Computed values

r2SCAN meta-GGA run on Co8Ge (cobalt germanide) (I4/mmm, No. 139) finished: unit-cell parameter a = 7.516 angstrom, lattice parameter c = 3.550 angstrom
DFT (PBEsol) run on ScRuCoP2 (I-4m2), (100) surface, 7.6 Å film finished: γ_surf = 2.09 J m-2
DFT-LDA run on YCu6O8Cl (Fm-3m, No. 225), Zn-for-Cu substitution, substituted fraction x = 1/12 (remark: doubtful: it includes the strain energy of another functional's geometry) finished: substitutional energy = -1.41 eV
DFT (PBEsol) run on ZrCrMo5P4 (zirconium chromium molybdenum phosphide) (Amm2, No. 38) finished: average nearest-neighbor distance around Mo (CN = 4) = 2.446 angstrom
r2SCAN meta-GGA run on Cs2KNiF6 (cesium potassium nickel fluoride) (Fm-3m, No. 225), Sr-for-Cs substitution, substituted fraction x = 1/8 (remark: doubtful: the result may have an error that comes from the set-up or the analysis) finished: average nearest-neighbor distance at the 12-coordinate dopant site = 2.933 angstrom
vdW-DF2 run on B4P2AsSb(11-20) (R3m, No. 160), 8.4 Å slab finished: electron affinity = 4.93 eV
PBEsol+DMFT run on CoPtCu2 intermetallic (I-4m2, No. 119) finished: maximum PM-phase persistent d-shell moment = 1.732 μB, max. instantaneous d moment = 1.909 μB
AM05 run on BaSbH (P1, No. 1) finished: computed largest eigenvalue gap in the neighborhood of the Fermi level = 0.287 eV, computed E_gap (HOMO-LUMO) = 0.287 eV